Q: What does r²SCAN give for the (101) surface plane of tetragonal Co₄TbB₄ in P4₂/nmc (terminated by half a plane of Tb₂B₂, with Co beneath)?
A: The E_surf is 2.7 J m⁻².